Calculated properties

amorphous In-Ga-Zn oxide (In:Ga:Zn = 5:1:6), O atom (bonded to 1 In and 3 Zn; 3.55 Å from the defect) at an O vacancy (charge +2; the missing O was bonded to 3 In; nearest metals In at 2.1 Å, In at 2.3 Å, In at 2.4 Å, In at 3.0 Å and In at 3.2 Å) | r2SCAN meta-GGA (remark: such values missed their lab check; a learned potential made the glass) | C_Q (e²qQ/h) of ¹⁷O -2.45 MHz | asymmetry ηQ of the quadrupole coupling tensor 0.45
clean RuAl(110), ordered monolayer of the carboxylic acid C12H24O3 (R-COOH → RCOO* + ½ H2, R = 11-hydroxyundecyl), 5.32 molecules per nm², 2 per cell | rev-vdW-DF2 (remark: this kind of calculation missed its lab check; r2SCAN+rVV10's magnetism here may be an artefact; such tilts were far too large) | average tail tilt angle from the surface normal 22.5 degrees
zinc blende InP (space group F-43m, No. 216), Mg–P complex (Mg(In)–P(In)), charge 0, spin 1/2, about C1 symmetry, nucleus: P with 3 In at 2.56 to 2.57 Å and 1 P at 2.64 Å, with the most spin | HSE06 hybrid DFT | net unpaired spin inside the atomic Voronoi polyhedron 0.372 electrons | Ns↑ − Ns↓ in the atom's PAW sphere 0.040 electrons | atomic p spin population ρp (PAW sphere) 0.178 electrons | Nd↑ − Nd↓ in the atom's PAW sphere 0.002 electrons
Ge(001) surface with a 2×1 surface unit cell and H termination, reaction SnH4(g) + H* → SnH3* + H2(g) (exchange with a surface group; the two bonds swap partners) at a surface Ge atom, 2.56 nm² cell | transition-state theory on HSE06-D3(BJ)//r2SCAN+rVV10 (remark: not checked against measurements) | log₁₀ of the rate of crossing the barrier from the gas, per free site, in s⁻¹, at p = 1 Torr and T = 300 °C -9.5 | log₁₀ of the rate of crossing the barrier from the gas, per free site, in s⁻¹, at p = 1 Torr and T = 400 °C -7.6 | log₁₀ of the rate of crossing the barrier from the gas, per free site, in s⁻¹, at p = 1 Torr and T = 500 °C -6.2 | log10 of the rate coefficient in s⁻¹ for crossing the barrier out of the adsorbed state at 300 °C -2.9 | log10 of the rate coefficient in s⁻¹ for crossing the barrier out of the adsorbed state at 400 °C -0.7 | log10 of the rate coefficient in s⁻¹ for crossing the barrier out of the adsorbed state at 500 °C 1.0